formula & symmetry & system & functional & remark & result \\
\hline
M-type O$_{4}$TaY & - & fluorine substituting for oxygen, 8f site at (0.16, 0.29, 0.66) & r²SCAN with HSE06 band edges & - & 300 K emission peak width (FWHM) for capture of a VBM hole by the 0 charge state 0.69 eV \\
C & #227 & tin on a lattice site & HSE06 & - & emission bandwidth at 300 K for electron capture by a center of charge +1 0.37 eV \\
Al$_{2}$Cu$_{2}$STe$_{3}$ & #5 & cobalt substituting for copper & r²SCAN+rVV10 with HSE06 band edges & further charges may be stable & emission bandwidth at 300 K for electron capture by a center of charge +1 0.23 eV \\
ordered Hf$_{0.25}$Zr$_{0.75}$O$_{2}$ & #121 & niobium substituting for zirconium, Wyckoff position 4d (0, 0.5, 0.25) & DD-RSH-CAM & - & 300 K emission peak width (FWHM) for capture of a VBM hole by the 0 charge state 0.74 eV \\
hexagonal antiperovskite Ba$_{3}$NSb & #194 & antimony-on-nitrogen antisite & r²SCAN+rVV10 with HSE06 band edges & - & emission bandwidth at 300 K for electron capture by a center of charge +1 0.35 eV \\
hexagonal Ga$_{2}$S$_{3}$ & - & sulfur-on-gallium antisite, Wyckoff position 6a (0.02, 0.36, 0.66) & r²SCAN with HSE06 band edges & - & emission bandwidth at 300 K for electron capture by a center of charge 0 0.45 eV \\
C$_{8}$H$_{12}$Br$_{2}$O$_{4}$ & #14 & oxygen vacancy, crystallographic site 4e, x/a = 0.12, y/b = 0.07, z/c = 0.11 & r²SCAN+rVV10 with HSE06 band edges & Its formation energy is below zero at every Fermi level, so either the crystal takes up this defect in bulk, or a competing phase that would limit it isn't listed & 300 K emission peak width (FWHM) for capture of a VBM hole by the -1 charge state 0.79 eV \\
alpha-V2O5 & Pmmn & Ti on V's site & r²SCAN+rVV10 with HSE06 band edges & - & emission bandwidth at 300 K for electron capture by a center of charge 0 0.73 eV \\
perovskite F$_{3}$KMg & - & potassium-on-magnesium antisite & r²SCAN with HSE06 band edges & further charges may be stable & emission bandwidth at 300 K for electron capture by a center of charge 0 1.08 eV \\
AsK$_{2}$Mg$_{2}$P & #99 & arsenic vacancy & r²SCAN+rVV10 with HSE06 band edges & - & emission bandwidth at 300 K for electron capture by a center of charge +2 0.34 eV \\
AlSnSbO6 & P-31c & O vacancy & r²SCAN with HSE06 band edges & further charges may be stable & 300 K emission peak width (FWHM) for capture of a VBM hole by the +1 charge state 0.66 eV \\
6H-perovskite Ba$_{3}$MgO$_{9}$Sb$_{2}$ & - & tungsten substituting for antimony & r²SCAN with HSE06 band edges & - & 300 K emission peak width (FWHM) for capture of a VBM hole by the 0 charge state 0.72 eV \\
corundum-type Mg$_{4}$O$_{9}$Ta$_{2}$ & - & magnesium-on-tantalum antisite & r²SCAN with HSE06 band edges & further charges may be stable & emission bandwidth at 300 K for electron capture by a center of charge -2 0.70 eV \\
CuO$_{8}$W$_{2}$Y & #2 & zirconium substituting for yttrium & r²SCAN with HSE06 band edges & further charges may be stable & 300 K emission peak width (FWHM) for capture of a VBM hole by the 0 charge state 0.49 eV \\
27R-CSi & #160 & carbon vacancy, Wyckoff position 3a (0, 0, 0.25) & r²SCAN with HSE06 band edges & - & 300 K emission peak width (FWHM) for capture of a VBM hole by the +1 charge state 0.52 eV \\
wurtzite GaN & #186 & carbon substituting for nitrogen & HSE06 & - & emission bandwidth at 300 K for electron capture by a center of charge 0 0.49 eV \\
ordered In$_{0.75}$Al$_{0.25}$Sb & #121 & indium vacancy, Wyckoff position 2a (0, 0, 0) & r²SCAN+rVV10 with HSE06 band edges & - & 300 K emission peak width (FWHM) for capture of a VBM hole by the 0 charge state 0.30 eV \\
orthorhombic MgGeN2 & Pna21 & Li on Mg's site & r²SCAN with HSE06 band edges & further charges may be stable & emission bandwidth at 300 K for electron capture by a center of charge 0 0.55 eV \\
Ba$_{3}$Nb$_{2}$O$_{9}$Zn & #164 & nitrogen substituting for oxygen, Wyckoff position 6i (0.17, 0.83, 0.68) & r²SCAN with HSE06 band edges & further charges may be stable & emission bandwidth at 300 K for electron capture by a center of charge 0 0.72 eV \\
N$_{6}$ScY$_{5}$ & #12 & carbon substituting for nitrogen, Wyckoff 8j, x = 0.24, y = 0.34, z = 0.75 & r²SCAN with HSE06 band edges & - & 300 K emission peak width (FWHM) for capture of a VBM hole by the -1 charge state 0.38 eV \\
sinoite (N$_{2}$OSi$_{2}$) & - & fluorine substituting for nitrogen & r²SCAN with HSE06 band edges & - & emission bandwidth at 300 K for electron capture by a center of charge +2 0.92 eV \\
Bi$_{2}$GeO$_{5}$ & #36 & nitrogen substituting for oxygen, Wyckoff position 4a (0, 0.42, 0.77) & r²SCAN with HSE06 band edges & - & emission bandwidth at 300 K for electron capture by a center of charge 0 0.52 eV \\
BaO$_{4}$W-II & - & yttrium substituting for barium, crystallographic site 4e, x/a = 0.5, y/b = 0.56, z/c = 0.85 & r²SCAN with HSE06 band edges & further charges may be stable & 300 K emission peak width (FWHM) for capture of a VBM hole by the 0 charge state 0.70 eV \\
La$_{3}$O$_{6}$Y & #206 & yttrium-on-lanthanum antisite & r²SCAN with HSE06 band edges & - & emission bandwidth at 300 K for electron capture by a center of charge +1 0.59 eV \\
příbramite (CuSbSe$_{2}$) & #62 & tellurium substituting for antimony & r²SCAN+rVV10 with HSE06 band edges & - & 300 K emission peak width (FWHM) for capture of a VBM hole by the 0 charge state 0.31 eV \\
CaO$_{4}$Y$_{2}$ & #63 & calcium-on-yttrium antisite & r²SCAN with HSE06 band edges & further charges may be stable & emission bandwidth at 300 K for electron capture by a center of charge 0 0.66 eV \\
orthorhombic Bi$_{2}$CaO$_{9}$Ta$_{2}$ & - & nitrogen substituting for oxygen, Wyckoff position 8b at (0.09, 0.45, 0.15) & r²SCAN with HSE06 band edges & - & emission bandwidth at 300 K for electron capture by a center of charge 0 0.66 eV \\
ordered In$_{0.5}$Al$_{0.5}$P & #115 & phosphorus vacancy & HSE06 & - & 300 K emission peak width (FWHM) for capture of a VBM hole by the 0 charge state 0.34 eV \\
Lu$_{2}$O$_{6}$W & #19 & lutetium vacancy, Wyckoff position 4a (0.01, 0.1, 0.47) & r²SCAN with HSE06 band edges & further charges may be stable & emission bandwidth at 300 K for electron capture by a center of charge -2 0.70 eV \\
Mg2(SeO3)F2 & Pnma & O on F's site & r²SCAN with HSE06 band edges & - & emission bandwidth at 300 K for electron capture by a center of charge 0 0.71 eV \\
double perovskite Ca$_{3}$O$_{6}$W & - & oxygen vacancy, crystallographic site 4e, x/a = 0.17, y/b = 0.18, z/c = 0.45 & HSE06 & further charges may be stable & 300 K emission peak width (FWHM) for capture of a VBM hole by the +1 charge state 0.76 eV \\
Li$_{4}$O$_{5}$U & #87 & oxygen interstitial & r²SCAN with HSE06 band edges & - & 300 K emission peak width (FWHM) for capture of a VBM hole by the -2 charge state 0.73 eV \\